First-principles data

Compound	System	Method	Remark	Thermochemical threshold E_th(0 K) [eV]
Re(OH)₃⁻ + OH channel of dissociative attachment to Re(OH)₄ in the gas phase	-	PBE0-D3(BJ)//ωB97X-D3(BJ)	not checked against measurements	2.78
C₂F₅⁻ + CHF₂ channel of dissociative attachment to CF₃CF₂CHF₂ in the gas phase	parent molecule: 1,1,1,2,2,3,3-heptafluoropropane	ωB97M-V//ωB97X-D3(BJ)	not checked against measurements	2.00